Calculated properties

Mg2SnSe4 in P2/m by DFT (r2SCAN) => theoretical electronic band gap 0.65 eV
CaGeO3 wollastonite, (100) face, slab: large by the study of adsorption in HSE06+D4 (starting from r2SCAN's structures) => OH adsorption energy (HSE06+D4) 2.11 eV
Al3 As3 Mg1 Te1 in Pca21, orthorhombic by hybrid DFT (HSE06) => net spin moment 0.00 μB/atom
Ce1 Hf1 N1 O2 in Pna21, orthorhombic, neutral N-site vacancy, N-rich regime by DFT (r2SCAN) => formation energy 4.52 eV
Bi1 Th1 Zr1 in C2/m, monoclinic by r2SCAN+rVV10 => enthalpy of formation -0.42 eV atom⁻¹
Al1 Na1 P2 Sn1 in R3m, rhombohedral by r2SCAN+rVV10 => ρ_calc 3.24 g/cm^3, E_compound − E_competing phases 36 meV atom⁻¹, crystal binding energy relative to isolated atoms 3.58 eV atom⁻¹
Cd1 Mg2 S3 in C2/m, monoclinic by DFT (r2SCAN) => net spin moment 0.00 μB/atom
Lu2WO6 in P2/c, no spin by hybrid DFT (HSE06) => enthalpy of formation -3.08 eV atom⁻¹
Pd6 Sn1 Y1 in Fm-3m, cubic, (211) face by DFT (r2SCAN) => γ_surf 1.53 J m-2
KSr2Cr4P4 in P4/nmm by r2SCAN+rVV10 => largest site-resolved magnetic moment 2.81 μ_B, net magnetization 0.00 T, magnitude of the spin polarization at the Fermi level 0.00 %, magnetic energy difference ΔE = E_other − EFM (lowest-energy other order) -130 meV per magnetic atom
Nb1 O5 V1 in Pmn21, orthorhombic by hybrid DFT (HSE06) => theoretical electronic band gap 3.21 eV
Ga1 In2 N3 in Pna21, orthorhombic, (100) face by DFT (r2SCAN) => γ_surf 1.50 J m-2